First-principles data

Q: What does r2SCAN give for the YPt3As(1 0 0) surface in I4mm (thickness t = 10.0 Å)?
A: The density of states N(E) averaged over approximately E_F ± 0.2 eV is 0.578 states/eV per atom.

Task: estimate the HISS result for the Ge2C(1 1 0) surface in I4_1/amd (thickness t = 14.7 Å).
Answer: density of states N(E) averaged over approximately E_F ± 0.2 eV 0.135 states/eV per atom

Task: estimate the PBEsol result for the (001) surface of RuPt2 in I4/mmm (5.8 Å film) (remark: doubtful).
Answer: density of states N(E) averaged over approximately E_F ± 0.2 eV 1.391 states/eV per atom

Q: What does LDA give for the uranium dibismuthide(1 0 0) surface in P4/nmm (thickness t = 11.0 Å) (remark: not the ground state)?
A: The density of states N(E) averaged over approximately E_F ± 0.2 eV is 3.417 states/eV per atom, the spin polarisation near the Fermi level is 84.91 % and the highest spin moment of any atom is 2.276 Bohr magnetons.

Q: What does optB86b-vdW give for IrSn4 in Ccce (remark: doubtful)?
A: The density of states N(E) averaged over approximately E_F ± 0.2 eV is 0.391 states/eV per atom.

Task: estimate the BEEF-vdW result for a thin (001)-oriented layer of ScPdIn2 (ca. 11 Å thick, in the ordered crystal's own setting, outermost In sites occupied by Mg).
Answer: density of states N(E) averaged over approximately E_F ± 0.2 eV 0.695 states/eV per atom

Task: estimate the r2SCAN result for the Y4IrAg3(1 1 0) surface in P4/mmm (thickness t = 9.9 Å).
Answer: density of states N(E) averaged over approximately E_F ± 0.2 eV 0.720 states/eV per atom

Q: What does HSE12 give for La2Y3 in R-3m?
A: The density of states N(E) averaged over approximately E_F ± 0.2 eV is 0.905 states/eV per atom.